| formula | space group | case | theory | remark | result |
|---|---|---|---|---|---|
| WRuCu$_2$Al$_6$ | Amm2 | - | r²SCAN+D3(BJ)-ATM | - | DOS within ~0.4 eV of E$_F$ 0.437 states/eV per atom |
| InGa3Al2N6 | Pmm2 | - | MACE-MPA-0 (machine-learned potential) | - | polycrystalline shear modulus in the Voigt-Reuss-Hill approximation 93.50 GPa; VRH-averaged elastic modulus E 235.2 GPa; polycrystalline Poisson's ratio ν (Hill average) 0.258; hardness (Vickers, empirical estimate) 14.12 GPa |
| InGa$_2$P$_2$Sb | Imm2 | - | SevenNet-0 (machine-learned potential) | - | ΔE$_f$ -0.2 eV atom⁻¹ |
| BaGa | R$\bar{3}$m | neutral Ga$_\text{i}$, 28-atom supercell, Ba-rich conditions | r²SCAN+rVV10 | doubtful | energy of formation 1.2 eV |
| Mg2ScCu | P4mm | - | hybrid DFT (HSE06) | - | ΔE$_f$ -0.1 eV atom⁻¹ |
| Fe$_3$Co$_3$NiPt | C2/m | - | DFT (r2SCAN) | - | magnetization M 1.9 μ_B/atom |
| CeNiB4 | I4/mmm | neutral Ni-on-B antisite (3-fold site), 24-atom cell, from the pure elements | SevenNet-0 (machine-learned potential) | - | energy of formation 1.4 eV |
| Al$_3$As$_2$Sb | P6$_3$mc | Sn$_\text{As}$ (site 1 of 2), substitution level 1/16 | HLE16 | doubtful: the moment doesn't fit the electron count, so bands are partly filled on this k-mesh | net magnetic moment of the simulation cell (spin only) 0.556 Bohr magnetons; largest atomic spin magnetic moment 0.131 Bohr magnetons |